First-principles data

Q: What does DFT-r2SCAN give for a Ga atom (bonded to 4 O; to 5 O without the defect; 2.23 Å from the defect) at interstitial H (charge -1; as a hydroxyl; nearest metals Ga at 2.2 Å, Ga at 2.7 Å, Ga at 2.7 Å, Ga at 2.8 Å and In at 3.0 Å) in amorphous In-Ga-Zn oxide (In:Ga:Zn = 1:4:1) (remark: such values missed their lab check; a learned potential made the glass; metals trap two of the electrons, and in HSE06 such forms are almost never as stable as charge +1; includes a lasting rearrangement of the glass)?
A: The quadrupole coupling C_Q of ⁷¹Ga is 11.7 MHz and the field-gradient asymmetry η is 0.11.

Task: estimate the DFT-r2SCAN result for a Ga atom (bonded to 4 O; to 5 O without the defect; 3.33 Å from the defect) at interstitial H (charge +1; as a hydroxyl; nearest metals Ga at 2.5 Å, In at 2.6 Å, Ga at 2.6 Å, Ga at 2.7 Å and In at 2.8 Å) in amorphous In-Ga oxide (In:Ga = 1:5) (remark: such values missed their lab check; a learned potential made the glass; the sign means little, as η is near 1).
Answer: quadrupole coupling C_Q of ⁷¹Ga 20.9 MHz and field-gradient asymmetry η 0.99

Task: estimate the HSE06 on r²SCAN geometries result for a Ga atom (bonded to 5 O; 3.95 Å from the defect) at interstitial H (charge -1; as a hydroxyl; nearest metals Zn at 2.4 Å, Ga at 2.5 Å, Ga at 2.6 Å, Zn at 2.7 Å and Ga at 3.0 Å) in gallium zinc oxide (amorphous, 1 Ga per 1 Zn) (remark: such values missed their lab check; a learned potential made the glass; metals trap two of the electrons; includes a lasting rearrangement of the glass).
Answer: quadrupole coupling C_Q of ⁷¹Ga -17.9 MHz

Task: estimate the DFT-r2SCAN result for a Ga atom (bonded to 4 O; 3.97 Å from the defect) at an O vacancy (charge 0; the missing O was bonded to 1 In and 2 Ga; nearest metals Ga at 1.6 Å, In at 1.9 Å, Ga at 2.4 Å, Zn at 2.8 Å and In at 3.6 Å) in amorphous In-Ga-Zn oxide (In:Ga:Zn = 1:2:1) (remark: such values missed their lab check; a learned potential made the glass).
Answer: quadrupole coupling C_Q of ⁷¹Ga -17.8 MHz and field-gradient asymmetry η 0.69

Q: What does HSE06 on r²SCAN geometries give for a Ga atom (bonded to 4 O at 1.82 to 1.92 Å) in indium gallium oxide (amorphous, 2 In per 1 Ga) (pristine, quenched model 3) (remark: such values missed their lab check; a learned potential made the glass)?
A: The quadrupole coupling C_Q of ⁷¹Ga is 21.4 MHz.

Task: estimate the DFT-r2SCAN result for a Ga atom (bonded to 4 O at 1.83 to 1.95 Å) in amorphous In-Ga-Zn oxide (In:Ga:Zn = 2:3:1) (defect-free, quenched sample 6) (remark: such values missed their lab check; a learned potential made the glass).
Answer: quadrupole coupling C_Q of ⁷¹Ga 20.6 MHz and field-gradient asymmetry η 0.53

Q: What does HSE06 on r²SCAN geometries give for a Ga atom (bonded to 4 O at 1.81 to 1.94 Å) (the lower in coupling of 2 such) in gallium zinc oxide (amorphous, 2 Ga per 1 Zn) (pristine, quenched model 7) (remark: such values missed their lab check; a learned potential made the glass)?
A: The quadrupole coupling C_Q of ⁷¹Ga is 19.3 MHz.

Task: estimate the DFT-r2SCAN result for a Ga atom (bonded to 4 O; 3.34 Å from the defect) at an O vacancy holding two H (charge +2; as one H on metal and a hydroxyl; the missing O was bonded to 3 Ga; nearest metals Ga at 1.8 Å, Ga at 1.8 Å, Ga at 2.5 Å, Ga at 3.3 Å and Ga at 3.4 Å) in gallium zinc oxide (amorphous, 5 Ga per 1 Zn) (remark: such values missed their lab check; a learned potential made the glass).
Answer: quadrupole coupling C_Q of ⁷¹Ga 25.9 MHz and field-gradient asymmetry η 0.77

Task: estimate the HSE06 on r²SCAN geometries result for a Ga atom (bonded to 4 O; to 5 O without the defect; 2.24 Å from the defect) at an O vacancy (charge +2; the missing O was bonded to 3 Ga; nearest metals Ga at 2.0 Å, Ga at 2.2 Å, Ga at 2.6 Å, Ga at 3.1 Å and Ga at 3.4 Å) in amorphous Ga2O3 (a-Ga2O3) (remark: such values missed their lab check; a learned potential made the glass).
Answer: quadrupole coupling C_Q of ⁷¹Ga 14.9 MHz

Q: What does HSE06 on r²SCAN geometries give for a Ga atom (bonded to 5 O; 3.69 Å from the defect) at an O vacancy (charge 0; the missing O was bonded to 2 In and 1 Ga; nearest metals Ga at 1.6 Å, In at 1.7 Å, In at 2.7 Å, In at 2.9 Å and Ga at 3.4 Å) in indium gallium oxide (amorphous, 1 In per 2 Ga) (remark: such values missed their lab check; a learned potential made the glass; the sign means little, as η is near 1)?
A: The quadrupole coupling C_Q of ⁷¹Ga is 23.8 MHz.

Q: What does LAK on r²SCAN geometries give for a Ga atom (bonded to 5 O; 3.26 Å from the defect) at interstitial H (charge -1; as H on metal; nearest metals Ga at 1.6 Å, Zn at 1.8 Å, Ga at 3.1 Å, In at 3.2 Å and Ga at 3.3 Å) in amorphous mixed oxide of indium, gallium and zinc in the atomic proportions 1:3:2 (remark: such values missed their lab check; a learned potential made the glass; usually not the lowest form at this charge; the sign means little, as η is near 1)?
A: The quadrupole coupling C_Q of ⁷¹Ga is -19.1 MHz.

Q: What does DFT-r2SCAN give for a Ga atom (bonded to 4 O; 3.75 Å from the defect) at an O vacancy holding one H (charge +1; as H on metal; the missing O was bonded to 2 In and 1 Ga; nearest metals In at 2.1 Å, In at 2.3 Å, Ga at 2.7 Å, Zn at 3.0 Å and Ga at 3.2 Å) in amorphous mixed oxide of indium, gallium and zinc in the atomic proportions 2:1:3 (remark: such values missed their lab check; a learned potential made the glass; includes a lasting rearrangement of the glass)?
A: The quadrupole coupling C_Q of ⁷¹Ga is 13.6 MHz and the field-gradient asymmetry η is 0.47.

Q: What does DFT-r2SCAN give for a Ga atom (bonded to 4 O; 3.48 Å from the defect) at interstitial H (charge +1; as a hydroxyl; nearest metals Zn at 2.4 Å, In at 2.6 Å, In at 2.7 Å, In at 2.8 Å and In at 3.4 Å) in amorphous mixed oxide of indium, gallium and zinc in the atomic proportions 3:1:1 (remark: such values missed their lab check; a learned potential made the glass; the sign means little, as η is near 1)?
A: The quadrupole coupling C_Q of ⁷¹Ga is -19.0 MHz and the field-gradient asymmetry η is 0.92.

Q: What does DFT-r2SCAN give for a Ga atom (with a share of the trapped electrons; neighbours O at 1.90, 1.93, 2.16 and 2.19 Å; nearest metal Zn at 2.78 Å; 1.78 Å from the defect) at an O vacancy with one H 2.4 Å away (charge -1; as H on metal; the missing O was bonded to 1 Ga and 3 Zn; the metals nearest to the vacant site are Zn at 1.6 Å, Ga at 1.8 Å, Zn at 2.0 Å, Zn at 2.5 Å and Zn at 3.5 Å) in gallium zinc oxide (amorphous, 1 Ga per 2 Zn) (remark: such values missed their lab check; a learned potential made the glass; metals trap two of the electrons, and in HSE06 such forms are almost never as stable as charge +1)?
A: The quadrupole coupling C_Q of ⁷¹Ga is 16.5 MHz and the field-gradient asymmetry η is 0.70.

Q: What does HSE06 on r²SCAN geometries give for a Ga atom (bonded to 4 O; 3.84 Å from the defect) at an O vacancy holding one H (charge +1; as H on metal; the missing O was bonded to 2 In and 1 Ga; nearest metals Ga at 1.7 Å, In at 2.2 Å, In at 2.3 Å, In at 3.6 Å and In at 3.7 Å) in indium gallium oxide (amorphous, 1 In per 1 Ga) (remark: such values missed their lab check; a learned potential made the glass; the sign means little, as η is near 1)?
A: The quadrupole coupling C_Q of ⁷¹Ga is -17.9 MHz.

Task: estimate the DFT-r2SCAN result for a Ga atom (bonded to 4 O; 3.70 Å from the defect) at an O vacancy with one H 2.7 Å away (charge -1; as H on metal; the missing O was bonded to 2 In and 1 Zn; the metals nearest to the vacant site are Zn at 1.7 Å, In at 1.7 Å, In at 2.3 Å, Zn at 3.2 Å and In at 3.3 Å) in amorphous InGaZnO4 with a low mass density of 5.53 g cm⁻³ (remark: such values missed their lab check; a learned potential made the glass; metals trap two of the electrons, and in HSE06 such forms are almost never as stable as charge +1).
Answer: quadrupole coupling C_Q of ⁷¹Ga -17.6 MHz and field-gradient asymmetry η 0.87